Calculated properties

We ran HSEsol on CdZn8Se9 (P1) (two solute atoms far from each other) and found that its calculated largest Eg near the Fermi energy is 2.058 eV and its calculated highest occupied to lowest unoccupied eigenvalue gap is 2.058 eV.
When the (110) face of RhCrTi2 (P4/mmm) (6.4 Å thick film) is calculated with r²SCAN, the calculated band-gap energy is 0.0 eV.
When S_{O} in La2O3 (R-3c) (substitution level 1/18) is calculated with MN15, the calculated largest Eg near the Fermi energy is 5.891 eV and the calculated highest occupied to lowest unoccupied eigenvalue gap is 5.891 eV. Experiment gives undoped La2O3 (P-3m1) a band gap of 6.0 eV (approximate).
When the (001) face of Cu3Ni (Pmmn) (17.2 Å thick film) is calculated with r²SCAN, the average DOS within approximately ±0.2 eV of the Fermi level is 0.428 states/eV per atom.
When the (100) face of CdCaBaPAs (Cmc2_1) (8.7 Å thick film) is calculated with HSE06, the E_surf is 0.8 J m-2.
When the (001) surface of Pd4Ag5 (I4/mmm) (7.9 Å film) is calculated with r²SCAN (remark: doubtful: the k-mesh, or the interpolation on it, may be too coarse), the workfunction is 4.6 eV.
We ran PBEsol on I substituting for S (next to 1 Hg and 3 Mg) in MgHgZn2S4 (R3m) (1 in 16) and found that its calculated largest Eg near the Fermi energy is 0.640 eV and its calculated highest occupied to lowest unoccupied eigenvalue gap is 0.000 eV.
We ran PBEsol on the (100) surface of NaLiSeO4 (I-4) (5.3 Å film) and found that its E_surf is 0.2 J m-2.
We ran PBEsol on ordered Hf0.5Zr0.5TiAs (I4mm) and found that its C33 is 286.7 GPa, its C44 is 74.28 GPa, its Poisson's ratio νH in the Hill approximation is 0.278, its isotropic aggregate VP is 5.538 km/s, its transverse elastic wave velocity in the polycrystal is 3.071 km/s and its ΘD (elastic) is 396.0 K.
When the (0001) face of Y2Se3 (R-3c) (9.6 Å thick film) is calculated with HSE06, the E_surf is 0.2 J m-2.
When C_{As} (site 1 of 4) in ordered Ga0.75Al0.25As (P3m1) (substitution level 1/16) is calculated with LDA (remark: doubtful: it includes the strain energy of another functional's geometry), the substitutional energy is 2.7 eV.
We ran PBEsol on BiIn2Se4 (Imma) and found that its average DOS within approximately ±0.4 eV of the Fermi level is 0.258 states/eV per atom.
We ran PBEsol on Cl_{C} (site 1 of 2) in NbHf4C2N3 (Cm) (substitution level 1/6) and found that its average DOS within approximately ±0.4 eV of the Fermi level is 0.333 states/eV per atom.
We ran PBEsol on the (11-20) surface of BaSrZn2SiSn (P3m1) (4.4 Å film) and found that its electron affinity χ is 2.8 eV.
We ran r²SCAN on the (10-10) surface of RuRh2Ga3 (P-3m1) (7.3 Å film) and found that its workfunction is 4.5 eV.
When I_{Cu}^× in a sheet of CuI (supercell of 36 atoms) is calculated with r²SCAN (remark: doubtful: a label or description may not fit the structure that was computed), the workfunction is 5.1 eV.
When the (100) face of Al2Sc2La (P4/mbm) (17.0 Å thick film) is calculated with HSE06, the average DOS within approximately ±0.2 eV of the Fermi level is 0.623 states/eV per atom.
When Ag3Sc3Te4Se2 (C2/m) is calculated with PET-MAD-S 1.6+D3(BJ) (machine-learned potential), the bulk modulus K is 60 GPa.
When the (101) face of CuAu4 (I4/mmm) (11.3 Å thick film) is calculated with r²SCAN, the E_surf is 1.2 J m-2. In experiments on Cu0.2Au0.8 (alloy), the mean surface energy is 1.14 J/m² (1123 K).
When TiWSiGe3 (C2) is calculated with PBEsol, the ΘD (elastic) is 442.6 K.
When Co substituting for Cu (next to 8 Cu and 4 Pt) in Pt2AuCu5 (I4/mmm) (1 in 20) is calculated with PBEsol, the substitutional energy is 0.9 eV.
When MoTiW2S8 (Pmm2) is calculated with r²SCAN+rVV10, the average DOS within approximately ±0.4 eV of the Fermi level is 0.257 states/eV per atom.
We ran LDA on a neutral As vacancy (site 4 of 5) in Al8PAs5Sb2 (Cm) (32-atom cell) (remark: doubtful) and found that its net spin magnetisation per cell is 0.111 μB and its largest local magnetic moment (spin contribution) is 0.011 μB.
When CdNaSbS3 (C2/c) is calculated with SOGGA, the calculated minimum direct energy gap is 1.233 eV.